Simulation summary

W on Mo's site in Mo3Si (Pm-3n) was studied in optB86b-vdW on r2SCAN geometries (remark: not checked against measurements), where its solution energy (against bulk W and bulk Mo) equals 0.34 eV.

SiClF₃* scission to SiClF₂* + F* on Si-terminated ZrSi₂ (021) (axis convention c < a < b) was studied in RPBE//rev-vdW-DF2 (remark: the saddle is mainly another motion than the bond's breaking; the reactant is unbound in this method, so this means little), where its activation barrier from the adsorbed reactant equals 0.65 eV.

the gas-phase protolysis BBr3 + CH3SH → BBr2SCH3 + HBr was studied in CCSD(T)//ωB97X-D3(BJ), where its reaction enthalpy at 298 K equals -20.7 kJ/mol.

Within r²SCAN, a dangling bond of As3≡Ga• type near the In₀.₅Ga₀.₅As(110)/Al₂O₃ interface (1.2 Å into the In0.5Ga0.5As from interface 1, the upper (110) face of In0.5Ga0.5As against Al2O3, total charge 0, reaction: Ga-H → bare Ga + H in a nearby bond) (remark: one path at one site in one model; the bonds that change differ from those named; an end point may not be fully relaxed; not checked against measurements) is found to have a forward barrier of 1.43 eV.

Within B3LYP-D4/C-PCM, the second transition state of the Si-N bond-breaking wet-etch reaction of Si(OH)₃-NHSiH₃ (SiN_x cluster model) with aqueous OH⁻ (1 further explicit water, etchant at 1 mol/L, associative path; at this point: H transfer) is found to have a Si-N distance (bond to the leaving group) of 1.956 Å and a magnitude of the imaginary frequency of 918 cm-1.

S in-diffusion at γ-TiAl(110) with Al termination (indices of the four-atom cell, 1.5 S atoms/nm², from its most stable site up to 2.15 Å deep to that 2.15 to 5 Å deep) was studied in BEEF-vdW on rescaled rev-vdW-DF2 geometries (remark: not checked against measurements; metastable, as a structure with a displaced host atom lies lower), where its overall barrier (without zero-point energy) equals 2.30 eV.

The reaction AsH2* → AsH* + H* (decomposition of an adsorbed fragment; the group's H moves to a surface Ge atom that is bonded to its site, and its As atom bonds to a surface Ge atom that is bonded to its site) at neighbouring atoms of two dimers in one row (Ge-AsH2 and Ge-H) on Ge(001)-(2×1) with no spectator adsorbates around the reaction site (2.56 nm² cell) was studied in transition-state theory on rev-vdW-DF2//r2SCAN+rVV10 (remark: r2SCAN+rVV10 missed its lab check on barriers), where its log10 of the rate constant of crossing the barrier in s⁻¹ (300 °C) equals 8.4, its log10 of the rate constant of crossing the barrier in s⁻¹ (400 °C) equals 9.0 and its log10 of the rate constant of crossing the barrier in s⁻¹ (500 °C) equals 9.4.

Within r²SCAN, a substitutional As at the Ge dangling-bond position (2 Ge + 1 O back bonds) near GeO₂/Ge(001) (0.8 Å into the Ge from interface 1) (remark: one site in one model; not checked against measurements) is found to have a passivation reaction energy (negative if exothermic) exchanging atoms with grey As and Ge (Fermi level at mid-gap of Ge) of -0.34 eV.

A free-standing (112̄0) nanofilm (thickness 0.68 nm) of Ru (P6₃/mmc) (5 atomic layers, with 5 O atoms/nm² adsorbed in an ordered layer on the top face) was studied in PBEsol on rescaled r2SCAN geometries (remark: not checked against measurements), where its adsorption energy per O atom (against ½ O2, negative if bound, without zero-point energy) equals -2.73 eV.

Within PBEsol ΔSCF on r2SCAN+rVV10 geometries, an N atom (in C4H12N2P; bonded to 2 C and P; one of 2 alike) of the adsorbed product of the step O-H* + P(NMe2)3 → O-P(NMe2)2* + HNMe2 on α-cristobalite SiO₂(101) with 4.9 Q³ silanols/nm² (coverage 0.61 per nm²) (remark: not checked against measurements; the product may have lower forms) is found to have a core-level N 1s binding-energy shift (relative to N bonded to 2 C and P in gaseous P(NMe2)3) of 0.72 eV.

Within RPBE ΔSCF on r2SCAN+rVV10 geometries, an O atom (in a molecule with no bond to the surface; bonded to H and C; accepting an H bond from O, donating an H bond to O) of intact adsorbed MeOH on O-terminated TiN(111) (1 ML of O on the sites of the next N layer, with H on one third of the O atoms) (coverage 1.08 per nm²) (remark: not checked against measurements; an idealized termination; the hole is probably overscreened in this small cell) is found to have a core-level O 1s binding-energy shift (relative to O bonded to H and C in gaseous MeOH, after adding the adsorbate-free surface's work function) of -2.20 eV.

The silicon–vacancy pair in C (Fd3̄m) (net spin 1 μB at charge -1 and 0 μB at charge -2) was studied in r²SCAN (remark: such values missed their lab check), where its emission width at 0 K (electron capture at charge -1) equals 0.18 eV and its emission width at 0 K (hole capture at charge -2) equals 0.12 eV.

Within rev-vdW-DF2 on r2SCAN+rVV10 geometries, the reaction Al-O + HCl → Al-Cl + H-O of one molecule with one Al-O bond in Al₂SiO₅ in the amorphous state (lowest found in a search over such bonds) (remark: the same calculation in r2SCAN+rVV10 missed its lab check on reaction energies; a learned potential made the glass; the search is unsure in glasses with a metal; the attacked bond doesn't fully break) is found to have a reaction energy (from the free gas and the empty glass, negative if favourable) of -0.94 eV.

An O atom (neighbours Zn at 1.93 Å (which has 5 O), Zn at 1.95 Å (4 O), Ga at 2.05 Å (5 O), In at 2.47 Å (4 O); 3.47 Å from the defect) at an O vacancy (charge 0; the missing O was bonded to 1 In, 1 Ga and 1 Zn; nearest metals Ga at 1.5 Å, In at 1.8 Å, Zn at 2.5 Å, Ga at 3.3 Å and Ga at 3.5 Å) in amorphous mixed oxide of indium, gallium and zinc in the atomic proportions 1:4:1 was studied in r2SCAN with half a core hole (remark: such values missed their lab check; a learned potential made the glass), where its shift of the onset of the O K-edge absorption (relative to the same atom without the defect) equals -0.43 eV and its shift of the centroid of the O K-edge absorption (relative to the same atom without the defect) equals 0.01 eV.

Within ωB97M-V/SMD//B3LYP-D4, the first intermediate in the aqueous cleavage of the Si-Si bond of SiH(OSiH3)(SiH3)-SiH3 (a cluster model of silicon's native oxide) by F⁻ with NH4⁺ (3 further explicit waters, etchant at 1 mol/L, its parts already together, associative path; at this point: adduct) is found to have a Si-Si Wiberg bond order (bond to the leaving group) of 0.95, an intrinsic atomic orbital charge on the central Si of 0.74 e, an intrinsic atomic orbital charge on the leaving Si of 0.34 e and a Si-F Wiberg bond order (new bond) of 0.35.

A complex of silicon substituting for hafnium and lutetium substituting for hafnium in monoclinic HfO₂ (P2₁/c) (charge 0, spin 1/2, about C1 symmetry, nucleus: Si with 5 O at 1.67 to 1.84 Å, part of the defect, 2.95 Å from the atom with the most spin) was studied in r2SCAN on HSE06 geometries (remark: a lower, rearranged state exists; the isotropic part lacks core polarization), where its isotropic ²⁹Si hyperfine coupling a equals 19.1 MHz and its axial ²⁹Si hyperfine coupling b (A∥ = a + 2b) equals -0.29 MHz.

Within RPBE on r2SCAN+rVV10 geometries, (001)-oriented polar orthorhombic ZrO₂ (space group Pca2_1) between short-circuited titanium-terminated TiN(111) electrodes (8 cation planes thick, rock-salt TiN strained to fit the film, abrupt single-domain model, polarization counted from cubic fluorite, with 1/2 F added for each outermost cation at its top interface) (remark: not checked against measurements; a band edge is near the Fermi level in r2SCAN+rVV10, so carriers may spill into the film; electrons in the film probably pin an interface's barrier) is found to have a difference between the polarities in the two interfaces' mean electron barrier (polarized up minus down) of 0.31 eV.

Within r2SCAN+rVV10, the reaction AsH2C(CH3)3(g) + CH3* → AsHC(CH3)3* + CH4(g) (exchange with a surface group; the molecule's H atom bonds to the surface group's C atom, and the rest of the molecule stays on the surface) at a surface Ga atom on mixed-dimer GaP(001)-(2×4) surface, otherwise clean (a neighbouring P bears H, 2.36 nm² cell) (remark: its k-points omit Γ, so the gap may be too wide) is found to have a lowest unoccupied level of the slab (after the step, with any gaseous product gone, relative to vacuum) of -3.39 eV.

An O atom (bonded to 2 In and 1 Zn; 2.98 Å from the defect) at an O vacancy holding one H (charge -1; as H on metal; the missing O was bonded to 3 In and 1 Zn; nearest metals In at 1.8 Å, In at 2.2 Å, Zn at 2.2 Å, In at 2.3 Å and Zn at 3.7 Å) in amorphous mixed oxide of indium, gallium and zinc in the atomic proportions 2:1:2 was studied in r²SCAN (remark: not checked against measurements; a learned potential made the glass; it may ionize in a larger cell; metals trap two of the electrons, and in HSE06 such forms are almost never as stable as charge +1; without the cell's charged background, about 0.2 eV higher per unit of positive charge; with the core hole its sign may differ), where its initial-state O 1s binding-energy shift (relative to its element's mean in the defect-free film) equals -0.16 eV and its initial-state O 1s binding-energy shift (relative to the same atom without the defect) equals 0.14 eV.

Within LAK on r2SCAN geometries, a Ga atom (bonded to 5 O; 3.89 Å from the defect) at an O vacancy with one H 2.0 Å away (charge -1; as H on metal; the missing O was bonded to 2 Ga and 2 Zn; the metals nearest to the vacant site are Ga at 1.5 Å, Zn at 1.6 Å, Ga at 2.0 Å, Zn at 2.7 Å and Zn at 2.8 Å) in amorphous oxide of Ga and Zn in the atomic ratio 2:1 (remark: such values missed their lab check; a learned potential made the glass; metals trap two of the electrons) is found to have a quadrupole coupling C_Q of ⁷¹Ga of 24.0 MHz.

One B atom captured by the Al monovacancy in Ru₂Al₃ intermetallic (I4/mmm) (the lowest of the inequivalent Al sites) was studied in RPBE on rescaled r2SCAN geometries (remark: not checked against measurements), where its log10 of the vacancies per host atom needed to trap half of the B (100 °C) equals -36.8, its log10 of the vacancies per host atom needed to trap half of the B (400 °C) equals -20.7 and its log10 of the vacancies per host atom needed to trap half of the B (800 °C) equals -13.3.

Within HISS + one-dimensional multiphonon theory with HSE06 coupling, Ge on Si's site next to interstitial F in diamond cubic Si (Fd-3m) (net spin 1 μB at charge 0 and 0 μB at charge -1, in a metastable form at charge -1) (remark: one charge is never the lowest (negative U); it has rearranged away from the named sites; the pair isn't bound at some charges; one charge would lose its carrier to a band; such values missed their lab check badly, and real capture can be far faster) is found to have a direct multiphonon capture cross-section at 300 K (electron capture at charge 0) of 1.8e-16 cm².

an O vacancy near the interface of SiO2 on Si(110) (3.4 Å into the amorphous SiO2 from interface 2, at a site bonded to 2 Si) was studied in HSE06 (remark: one site in one model; the carrier is trapped on other atoms nearby; its rebonding leaves an atom further out short of a bond; this method missed its lab check), where its effective correlation energy U (charge +1) equals -1.23 eV.

Within rev-vdW-DF2, a 6-atom Pd cluster on bare wurtzite ZnO(10-10) (lowest form found, unreacted with the surface) (remark: the same calculation in r2SCAN+rVV10 missed its lab check) is found to have a binding energy per atom against isolated adatoms (positive if bound) of 0.88 eV, an energy to detach one atom as an isolated adatom of 1.20 eV, an energy per atom relative to the bulk metal of 1.19 eV, a binding energy per atom against free atoms (positive if bound) of 2.83 eV, an energy to split into adsorbed clusters of 4 and 2 atoms of 1.89 eV and an energy to split into adsorbed clusters of 3 and 3 atoms of 1.81 eV.

AlCl adsorbed on RuAl(110) exposing both Al and Ru atoms was studied in rev-vdW-DF2 (remark: this method missed its lab check on binding energies), where its harmonic free energy of adsorption at 10 Pa (200 °C) equals -1.83 eV, its harmonic free energy of adsorption at 10 Pa (300 °C) equals -1.60 eV and its harmonic free energy of adsorption at 10 Pa (400 °C) equals -1.37 eV.

Within r2SCAN+rVV10, the reaction OH* + EtOH → OEt* + H2O (surface group's replacement) on OH-terminated β-Ga₂O₃(010) with 5.8 terminal OH/nm² plus 5.8 bridging OH/nm² (1.37 nm² cell) (remark: not checked against measurements) is found to have an adsorption energy before reaction (negative if bound) of -1.11 eV, a reaction energy (from the separated reactants to the separated products) of -0.09 eV, a reaction energy (from the separated reactants to the adsorbed products, before desorption) of -0.71 eV and a desorption energy of the gaseous product of 0.62 eV.

Rhodium substituting for indium in bixbyite In₂O₃ (Ia3̄) (on the In site with 6 O neighbours at a mean 2.18 Å, net spin 1 μB at charge +1 and 0 μB at charge 0) was studied in DD-r2SCAN (remark: such values missed their lab check), where its emission width at 0 K (electron capture at charge +1) equals 0.48 eV.

Mg-doped AlP (F-43m, 3.8×10²⁰ cm⁻³, 1.56% of Al sites substituted) (periodic array of neutral dopants, at the undoped r2SCAN lattice, no spin-orbit coupling) was studied in LAK on r2SCAN geometries (remark: not checked against measurements), where its shift on doping of the lowest level into which the valence band edge splits equals -0.207 eV, its spectral weight of the lowest level into which the valence band edge splits equals 17 %, its shift on doping of the second-lowest level into which the valence band edge splits equals 0.072 eV and its spectral weight of the second-lowest level into which the valence band edge splits equals 82 %.

Within r2SCAN+rVV10 on r2SCAN geometries, brittle cleavage along a (111) sheet of S solutes occupying Ir lattice sites in Ir (Fm3̄m) (3.91 S per nm² or 1 per 4 primitive cells of the plane, neutral cell, cut between atomic planes 2.22 Å apart) (remark: the same calculation in r2SCAN missed its lab check) is found to have a change in the relaxed work of separation per S atom (its segregation energy from the crystal to the new surface, negative if it embrittles) of -2.60 eV and a relative change in the relaxed work of separation (from the pure crystal's) of -27.6 %.

An O atom (neighbours Zn at 1.91 Å (which has 4 O), In at 2.11 Å (5 O), In at 2.14 Å (6 O), Zn at 2.26 Å (5 O)) in amorphous In-Ga-Zn oxide (In:Ga:Zn = 4:2:3) (defect-free, quenched sample 5, 1 eV broadening, energy scale calibrated to ZnO's measured peak) was studied in LAK with a full core hole on r2SCAN geometries (remark: not checked against measurements; a learned potential made the glass), where its peak cross-section of the O K-edge absorption (1st of 2 peaks) equals 0.92 Mb and its peak cross-section of the O K-edge absorption (2nd of 2 peaks) equals 0.65 Mb.

A Zn atom (bonded to 4 O; 3.15 Å from the defect) at an O vacancy holding one H (charge -1; as H on metal; the missing O was bonded to 3 In and 1 Zn; nearest metals Zn at 1.7 Å, In at 1.9 Å, In at 2.7 Å, Zn at 3.1 Å and In at 3.2 Å) in amorphous mixed oxide of indium, gallium and zinc in the atomic proportions 5:1:6 was studied in r²SCAN (remark: not checked against measurements; a learned potential made the glass; metals trap two of the electrons, and in HSE06 such forms are almost never as stable as charge +1; without the cell's charged background, about 0.2 eV higher per unit of positive charge; with the core hole its sign may differ), where its initial-state Zn 1s binding-energy shift (relative to its element's mean in the defect-free film) equals 0.04 eV and its initial-state Zn 1s binding-energy shift (relative to the same atom without the defect) equals -0.03 eV.

Within PBEsol, tetragonal (P42/nmc) ZrO₂ co-doped with 12.5 at.% Al and 6.25 at.% W (cation basis) (stress-free, one quasi-random Zr26Al4W2O64 cell) (remark: the same calculation in r2SCAN+rVV10 missed its lab check; the tetragonal cell is distorted, and is tetragonal only on average) is found to have an energy relative to the monoclinic phase of 9.1 meV per formula unit.